Relaxed structures from a DFT study of C on Ge's site at the Lomer edge dislocation in Ge (Fd-3m)

They can include metastable forms and reference structures, such as a clean host or a free molecule. Learned potentials proposed many of the starting structures, and made any amorphous part.

The defect in the dipole's cell (CGe559, charge -2), relaxed in r2SCAN:
560
Lattice="19.962 -20.1924 -2.0262 19.9653 20.1924 1.9898 0 0 16.0607" pbc="T T T"
Ge 30.364 -4.626 -0.352
Ge 32.568 -6.176 -0.129
Ge 34.812 -4.902 -0.086
Ge 27.922 -0.687 -0.093
Ge 20.061 -18.03 -0.015
Ge 22.161 -16.588 -0.019
Ge 18.19 -16.535 -0.008
Ge 20.487 -12.272 -0.017
Ge 24.496 -12.274 -0.021
Ge 16.583 -12.215 -0.013
Ge 12.653 -12.098 -0.013
Ge 14.655 -10.773 -0.013
Ge 18.554 -10.796 -0.014
Ge 22.492 -10.823 -0.02
Ge 26.558 -10.849 -0.021
Ge 8.645 -6.776 -0.008
Ge 12.636 -6.776 -0.011
Ge 16.507 -6.614 -0.013
Ge 20.375 -6.496 -0.018
Ge 24.387 -6.467 -0.015
Ge 28.497 -6.32 -0.029
Ge 10.64 -5.476 -0.01
Ge 6.782 -5.266 -0.008
Ge 14.498 -5.268 -0.011
Ge 18.339 -5.06 -0.017
Ge 22.309 -5.039 -0.019
Ge 26.349 -4.984 -0.032
Ge 9.403 -1.308 -0.009
Ge 11.895 -1.309 -0.01
Ge 5.647 -0.818 -0.003
Ge 15.653 -0.819 -0.015
Ge 1.625 -0.738 -0.001
Ge 19.688 -0.747 -0.018
Ge 23.728 -0.699 -0.024
Ge 37.524 -0.671 -0.038
Ge 30.585 -3.211 1.836
Ge 32.993 -1.922 1.915
Ge 19.685 -19.442 1.989
Ge 22.338 -15.156 1.99
Ge 18.365 -15.124 1.996
Ge 20.398 -13.693 1.993
Ge 24.424 -13.737 1.987
Ge 16.516 -13.586 1.996
Ge 10.639 -9.436 1.998
Ge 14.653 -9.433 1.996
Ge 18.552 -9.402 1.994
Ge 22.489 -9.374 1.99
Ge 26.558 -9.348 1.989
Ge 30.604 -9.308 1.972
Ge 8.628 -8.109 2
Ge 12.65 -8.108 1.997
Ge 16.577 -7.986 1.995
Ge 20.478 -7.923 1.991
Ge 24.485 -7.928 1.99
Ge 28.562 -7.831 1.977
Ge 10.645 -4.173 1.998
Ge 6.871 -3.904 2
Ge 14.42 -3.904 1.996
Ge 18.168 -3.641 1.99
Ge 22.15 -3.601 1.987
Ge 26.263 -3.505 1.972
Ge 34.94 -3.479 1.954
Ge 8.873 -2.597 1.998
Ge 12.418 -2.599 1.998
Ge 5.195 -2.218 2.002
Ge 16.096 -2.218 1.993
Ge 20.046 -2.156 1.99
Ge 24.068 -2.117 1.985
Ge 37.148 -2.101 1.962
Ge 28.239 -1.978 1.987
Ge 8.282 1.977 2.002
Ge 13.018 1.977 1.995
Ge 4.117 2.118 2.007
Ge 17.188 2.116 1.99
Ge 21.209 2.156 1.988
Ge 25.178 2.179 1.961
Ge 36.098 2.237 1.981
Ge 28.849 2.548 1.954
Ge 32.395 2.585 1.967
Ge 10.648 3.249 1.999
Ge 6.31 3.502 2.002
Ge 14.988 3.503 1.995
Ge 19.103 3.606 1.992
Ge 23.102 3.621 1.98
Ge 26.852 3.87 1.97
Ge 34.395 3.898 1.98
Ge 30.61 4.144 1.967
Ge 8.62 7.838 2
Ge 12.667 7.846 1.995
Ge 16.747 7.934 1.994
Ge 20.765 7.92 1.987
Ge 24.671 7.968 1.981
Ge 28.595 8.092 1.98
Ge 10.639 9.356 1.995
Ge 14.678 9.365 1.993
Ge 18.754 9.376 1.989
Ge 22.699 9.393 1.984
Ge 26.593 9.418 1.982
Ge 30.606 9.42 1.979
Ge 24.736 13.581 1.984
Ge 20.857 13.703 1.989
Ge 16.808 13.768 1.984
Ge 22.901 15.135 1.986
Ge 18.92 15.168 1.984
Ge 30.6 -4.748 3.914
Ge 12.629 12.458 3.94
Ge 20.05 -18.036 3.997
Ge 22.153 -16.592 3.994
Ge 18.173 -16.548 3.997
Ge 20.49 -12.268 3.999
Ge 24.499 -12.272 3.996
Ge 16.582 -12.214 4.002
Ge 12.647 -12.104 4.004
Ge 14.65 -10.776 4.002
Ge 18.554 -10.797 4.001
Ge 22.496 -10.821 3.997
Ge 26.563 -10.845 3.995
Ge 8.645 -6.776 4.007
Ge 12.638 -6.775 4.004
Ge 16.514 -6.612 4.002
Ge 20.39 -6.494 3.996
Ge 24.423 -6.453 3.992
Ge 28.558 -6.303 3.975
Ge 32.647 -6.281 3.968
Ge 10.641 -5.476 4.005
Ge 6.782 -5.267 4.007
Ge 14.503 -5.268 4.003
Ge 18.35 -5.06 3.998
Ge 22.33 -5.036 3.995
Ge 26.395 -4.957 3.986
Ge 34.811 -4.935 3.969
Ge 9.4 -1.309 4.006
Ge 11.893 -1.309 4.005
Ge 5.639 -0.82 4.011
Ge 15.653 -0.819 4
Ge 1.608 -0.743 4.012
Ge 19.685 -0.747 3.998
Ge 23.727 -0.7 3.994
Ge 37.494 -0.691 3.976
Ge 27.825 -0.566 3.989
Ge 33.393 -0.562 3.965
Ge 7.868 0.559 4.01
Ge 13.425 0.56 4.002
Ge 3.765 0.697 4.013
Ge 17.529 0.698 3.998
Ge 21.571 0.746 3.996
Ge 25.605 0.815 3.993
Ge 35.623 0.831 3.978
Ge 29.371 1.294 3.986
Ge 31.865 1.307 3.983
Ge 10.649 4.788 4.006
Ge 6.442 4.965 4.011
Ge 14.854 4.969 4.002
Ge 18.917 5.042 3.999
Ge 22.904 5.046 3.988
Ge 26.754 5.24 3.98
Ge 34.471 5.261 3.984
Ge 30.606 5.451 3.977
Ge 8.596 6.32 4.008
Ge 12.697 6.325 4.003
Ge 16.826 6.466 4.002
Ge 20.866 6.49 3.993
Ge 24.744 6.593 3.987
Ge 28.612 6.756 3.985
Ge 32.599 6.759 3.982
Ge 18.745 10.832 3.996
Ge 22.694 10.788 3.993
Ge 26.591 10.758 3.992
Ge 14.651 10.903 3.977
Ge 24.668 12.208 3.992
Ge 16.745 12.294 3.988
Ge 20.765 12.272 3.994
Ge 19.102 16.601 3.993
Ge 23.086 16.553 3.994
Ge 21.211 18.042 3.993
Ge 19.685 -19.443 6.005
Ge 22.336 -15.158 6.001
Ge 18.363 -15.127 6
Ge 20.396 -13.697 6
Ge 24.423 -13.741 5.998
Ge 16.515 -13.587 6.008
Ge 10.64 -9.436 6.012
Ge 14.655 -9.432 6.008
Ge 18.556 -9.401 6.007
Ge 22.499 -9.368 6.001
Ge 26.574 -9.333 5.998
Ge 30.61 -9.314 5.995
Ge 8.629 -8.109 6.014
Ge 12.651 -8.108 6.011
Ge 16.58 -7.985 6.008
Ge 20.484 -7.921 6.004
Ge 24.498 -7.917 6
Ge 28.586 -7.804 5.997
Ge 10.644 -4.173 6.013
Ge 6.87 -3.904 6.014
Ge 14.42 -3.904 6.011
Ge 18.17 -3.641 6.005
Ge 22.152 -3.603 6.003
Ge 26.268 -3.501 5.999
Ge 34.945 -3.49 5.991
Ge 30.603 -3.241 5.995
Ge 8.872 -2.598 6.013
Ge 12.417 -2.6 6.012
Ge 5.192 -2.219 6.018
Ge 16.097 -2.218 6.008
Ge 20.047 -2.156 6.006
Ge 24.069 -2.116 6.003
Ge 37.145 -2.105 5.987
Ge 28.236 -1.972 5.998
Ge 32.978 -1.959 5.991
Ge 8.28 1.977 6.017
Ge 13.018 1.978 6.01
Ge 4.111 2.116 6.021
Ge 17.185 2.117 6.005
Ge 21.206 2.156 6.004
Ge 25.153 2.21 6.001
Ge 36.067 2.221 5.988
Ge 28.842 2.583 5.996
Ge 32.384 2.592 5.994
Ge 10.649 3.25 6.014
Ge 6.308 3.501 6.017
Ge 14.988 3.505 6.01
Ge 19.1 3.608 6.008
Ge 23.086 3.638 6.002
Ge 26.839 3.888 5.997
Ge 34.384 3.902 5.993
Ge 30.609 4.163 5.995
Ge 8.626 7.844 6.013
Ge 12.672 7.848 6.01
Ge 16.739 7.946 6.002
Ge 20.764 7.919 6.002
Ge 24.672 7.963 5.999
Ge 28.595 8.085 5.997
Ge 10.65 9.361 6.008
Ge 14.669 9.388 5.996
Ge 18.754 9.378 6.004
Ge 22.7 9.39 6
Ge 26.594 9.414 5.998
Ge 30.603 9.417 5.995
Ge 24.735 13.581 5.999
Ge 20.857 13.702 6.003
Ge 16.82 13.754 6.003
Ge 22.899 15.134 6.001
Ge 18.918 15.165 6.001
Ge 20.06 -18.031 8.01
Ge 22.159 -16.59 8.007
Ge 18.189 -16.536 8.004
Ge 20.488 -12.273 8.009
Ge 24.499 -12.273 8.002
Ge 16.584 -12.216 8.015
Ge 12.653 -12.098 8.02
Ge 14.655 -10.773 8.016
Ge 18.554 -10.797 8.013
Ge 22.493 -10.825 8.005
Ge 26.563 -10.846 8.001
Ge 8.645 -6.776 8.022
Ge 12.638 -6.775 8.018
Ge 16.514 -6.613 8.016
Ge 20.39 -6.494 8.011
Ge 24.424 -6.453 8.008
Ge 28.558 -6.302 8.018
Ge 32.648 -6.281 8.02
Ge 10.641 -5.476 8.02
Ge 6.782 -5.267 8.022
Ge 14.503 -5.268 8.018
Ge 18.35 -5.061 8.013
Ge 22.33 -5.036 8.011
Ge 26.396 -4.957 8.012
Ge 34.811 -4.935 8.013
Ge 9.399 -1.309 8.021
Ge 11.892 -1.309 8.02
Ge 5.639 -0.82 8.026
Ge 15.653 -0.819 8.015
Ge 1.608 -0.744 8.028
Ge 19.685 -0.746 8.013
Ge 23.726 -0.7 8.012
Ge 37.495 -0.692 7.998
Ge 27.825 -0.566 8.007
Ge 33.394 -0.561 8.016
Ge 7.868 0.559 8.023
Ge 13.425 0.56 8.017
Ge 3.765 0.697 8.027
Ge 17.529 0.698 8.013
Ge 21.571 0.746 8.011
Ge 25.605 0.815 8.009
Ge 35.624 0.831 7.998
Ge 29.371 1.294 8.005
Ge 31.865 1.307 8.006
Ge 10.651 4.79 8.02
Ge 6.444 4.966 8.023
Ge 14.855 4.97 8.017
Ge 18.912 5.048 8.013
Ge 22.902 5.047 8.016
Ge 26.753 5.239 8.014
Ge 34.47 5.261 8.002
Ge 30.605 5.451 8.013
Ge 8.6 6.324 8.022
Ge 12.701 6.327 8.019
Ge 16.818 6.479 8.017
Ge 20.864 6.492 8.014
Ge 24.744 6.593 8.011
Ge 28.611 6.756 8.008
Ge 32.598 6.759 8.004
Ge 18.749 10.831 8.014
Ge 22.695 10.789 8.008
Ge 26.592 10.758 8.005
Ge 14.672 10.878 8.018
Ge 24.668 12.208 8.006
Ge 16.75 12.29 8.015
Ge 20.766 12.273 8.011
Ge 12.661 12.403 8.02
Ge 19.099 16.597 8.013
Ge 23.082 16.552 8.01
Ge 21.206 18.04 8.01
Ge 30.6 -4.748 8.076
Ge 19.705 -19.437 10.017
Ge 22.339 -15.156 10.016
Ge 18.364 -15.128 10.019
Ge 20.397 -13.697 10.016
Ge 24.425 -13.738 10.011
Ge 16.518 -13.586 10.022
Ge 10.641 -9.434 10.028
Ge 14.655 -9.432 10.024
Ge 18.552 -9.404 10.021
Ge 22.489 -9.376 10.011
Ge 26.558 -9.349 10.007
Ge 30.604 -9.308 10.017
Ge 8.629 -8.108 10.03
Ge 12.651 -8.108 10.026
Ge 16.578 -7.985 10.023
Ge 20.478 -7.924 10.018
Ge 24.484 -7.929 10.01
Ge 28.562 -7.832 10.017
Ge 10.645 -4.173 10.028
Ge 6.871 -3.904 10.03
Ge 14.42 -3.905 10.025
Ge 18.168 -3.641 10.02
Ge 22.15 -3.602 10.018
Ge 26.264 -3.505 10.026
Ge 34.94 -3.479 10.028
Ge 8.873 -2.597 10.028
Ge 12.418 -2.6 10.026
Ge 5.195 -2.218 10.034
Ge 16.096 -2.218 10.022
Ge 20.046 -2.156 10.02
Ge 24.068 -2.117 10.021
Ge 37.148 -2.101 10.012
Ge 28.239 -1.977 10.01
Ge 8.283 1.977 10.03
Ge 13.019 1.978 10.024
Ge 4.117 2.117 10.033
Ge 17.187 2.117 10.021
Ge 21.208 2.157 10.018
Ge 25.176 2.18 10.04
Ge 36.097 2.235 9.998
Ge 28.849 2.547 10.037
Ge 32.394 2.585 10.022
Ge 10.65 3.25 10.027
Ge 6.311 3.502 10.03
Ge 14.989 3.505 10.025
Ge 19.102 3.608 10.02
Ge 23.101 3.622 10.024
Ge 26.851 3.87 10.023
Ge 34.394 3.897 10.006
Ge 30.609 4.144 10.022
Ge 8.626 7.844 10.031
Ge 12.672 7.848 10.029
Ge 16.74 7.946 10.031
Ge 20.763 7.921 10.021
Ge 24.671 7.968 10.017
Ge 28.595 8.092 10.013
Ge 10.649 9.36 10.034
Ge 14.668 9.388 10.041
Ge 18.753 9.38 10.025
Ge 22.698 9.393 10.017
Ge 26.593 9.418 10.014
Ge 30.606 9.42 10.01
Ge 24.735 13.581 10.013
Ge 20.857 13.702 10.02
Ge 16.82 13.754 10.028
Ge 22.899 15.134 10.017
Ge 18.918 15.165 10.023
Ge 32.994 -1.922 10.067
Ge 30.586 -3.209 10.151
Ge 20.062 -18.029 12.028
Ge 22.162 -16.589 12.024
Ge 18.186 -16.54 12.027
Ge 20.487 -12.273 12.026
Ge 24.496 -12.275 12.02
Ge 16.583 -12.217 12.031
Ge 12.654 -12.099 12.034
Ge 26.557 -10.85 12.017
Ge 14.656 -10.773 12.032
Ge 18.554 -10.798 12.029
Ge 22.492 -10.823 12.022
Ge 8.645 -6.775 12.037
Ge 12.636 -6.776 12.033
Ge 16.508 -6.614 12.031
Ge 20.375 -6.497 12.025
Ge 24.387 -6.468 12.014
Ge 28.499 -6.318 12.021
Ge 10.64 -5.476 12.036
Ge 6.782 -5.266 12.038
Ge 14.499 -5.268 12.033
Ge 18.34 -5.06 12.028
Ge 22.309 -5.039 12.026
Ge 26.35 -4.985 12.029
Ge 9.403 -1.309 12.036
Ge 11.895 -1.31 12.034
Ge 5.647 -0.818 12.04
Ge 15.654 -0.819 12.029
Ge 1.625 -0.738 12.041
Ge 19.688 -0.748 12.029
Ge 23.728 -0.699 12.03
Ge 37.524 -0.672 12.012
Ge 7.873 0.56 12.038
Ge 13.427 0.56 12.031
Ge 3.776 0.7 12.041
Ge 17.532 0.696 12.028
Ge 21.575 0.747 12.024
Ge 25.658 0.757 12.049
Ge 35.658 0.856 11.996
Ge 29.413 1.236 12.037
Ge 31.915 1.277 12.028
Ge 10.65 4.787 12.035
Ge 6.442 4.965 12.038
Ge 14.855 4.968 12.033
Ge 18.919 5.041 12.028
Ge 22.906 5.046 12.027
Ge 26.758 5.241 12.026
Ge 34.476 5.259 12.014
Ge 30.61 5.459 12.021
Ge 8.596 6.319 12.036
Ge 12.697 6.325 12.036
Ge 16.827 6.465 12.031
Ge 20.867 6.489 12.028
Ge 24.746 6.592 12.024
Ge 28.614 6.759 12.02
Ge 32.606 6.761 12.016
Ge 18.744 10.834 12.033
Ge 22.693 10.791 12.023
Ge 26.591 10.761 12.021
Ge 24.667 12.209 12.022
Ge 16.744 12.295 12.043
Ge 20.764 12.274 12.028
Ge 19.102 16.601 12.032
Ge 23.086 16.553 12.026
Ge 21.21 18.042 12.027
Ge 32.569 -6.176 12.118
Ge 34.811 -4.901 12.068
Ge 27.92 -0.686 12.09
Ge 33.501 -0.556 12.103
Ge 14.651 10.903 12.06
Ge 12.628 12.458 12.101
Ge 30.367 -4.622 12.34
Ge 19.705 -19.436 14.038
Ge 22.339 -15.156 14.033
Ge 18.364 -15.128 14.037
Ge 20.397 -13.697 14.035
Ge 24.424 -13.738 14.03
Ge 16.518 -13.586 14.041
Ge 10.64 -9.434 14.043
Ge 14.654 -9.432 14.04
Ge 18.55 -9.404 14.038
Ge 22.486 -9.374 14.031
Ge 26.547 -9.356 14.028
Ge 30.59 -9.309 14.025
Ge 8.629 -8.107 14.045
Ge 12.651 -8.107 14.042
Ge 16.577 -7.985 14.039
Ge 20.475 -7.923 14.035
Ge 24.479 -7.924 14.03
Ge 28.534 -7.827 14.026
Ge 10.648 -4.173 14.043
Ge 6.879 -3.904 14.045
Ge 14.418 -3.905 14.041
C 29.743 -3.789 14.025
Ge 18.157 -3.642 14.036
Ge 22.125 -3.606 14.033
Ge 26.2 -3.527 14.029
Ge 35.019 -3.368 14.022
Ge 8.879 -2.597 14.043
Ge 12.419 -2.599 14.043
Ge 28.361 -2.333 14.028
Ge 5.208 -2.216 14.048
Ge 16.091 -2.217 14.038
Ge 20.033 -2.161 14.036
Ge 24.035 -2.119 14.033
Ge 37.221 -2.096 14.017
Ge 32.955 -2.009 14.022
Ge 8.284 1.977 14.046
Ge 13.02 1.977 14.04
Ge 17.189 2.115 14.036
Ge 21.213 2.154 14.033
Ge 25.178 2.182 14.031
Ge 36.095 2.231 14.019
Ge 28.865 2.553 14.026
Ge 32.4 2.597 14.025
Ge 10.649 3.248 14.043
Ge 6.312 3.502 14.046
Ge 14.99 3.502 14.04
Ge 19.106 3.604 14.036
Ge 23.103 3.623 14.032
Ge 26.859 3.866 14.027
Ge 34.4 3.902 14.023
Ge 30.615 4.154 14.025
Ge 8.62 7.838 14.044
Ge 12.667 7.846 14.044
Ge 16.747 7.933 14.038
Ge 20.765 7.92 14.033
Ge 24.671 7.969 14.029
Ge 28.597 8.093 14.027
Ge 10.639 9.355 14.047
Ge 14.678 9.365 14.044
Ge 18.754 9.376 14.038
Ge 22.699 9.394 14.031
Ge 26.593 9.419 14.029
Ge 30.607 9.42 14.025
Ge 24.736 13.582 14.029
Ge 20.857 13.704 14.035
Ge 16.807 13.768 14.047
Ge 22.901 15.136 14.033
Ge 18.92 15.169 14.042
Ge 4.118 2.118 14.05
Ge 33.5 -0.555 15.942
Ge 13.426 0.56 16.048
Ge 17.531 0.696 16.044
Ge 21.575 0.747 16.043
Ge 25.66 0.756 16.012
Ge 35.658 0.857 16.041
Ge 29.413 1.237 16.014
Ge 31.915 1.278 16.022
Ge 14.855 4.967 16.047
Ge 18.92 5.04 16.043
Ge 22.906 5.045 16.038
Ge 26.758 5.241 16.028
Ge 34.476 5.26 16.032
Ge 30.61 5.46 16.03
Ge 12.697 6.322 16.05
Ge 16.827 6.464 16.047
Ge 20.867 6.489 16.041
Ge 24.746 6.592 16.034
Ge 28.614 6.76 16.033
Ge 32.606 6.761 16.031
Ge 18.747 10.832 16.044
Ge 22.694 10.791 16.038
Ge 26.591 10.761 16.036
Ge 14.673 10.868 16.048
Ge 24.668 12.21 16.037
Ge 16.747 12.288 16.046
Ge 20.765 12.273 16.041
Ge 19.151 16.608 16.044
Ge 23.106 16.554 16.041
Ge 21.243 18.045 16.041
Ge 7.873 0.56 16.055
Ge 3.775 0.7 16.059
Ge 10.649 4.786 16.051
Ge 6.442 4.964 16.055
Ge 8.595 6.319 16.053
Ge 12.662 12.389 16.051
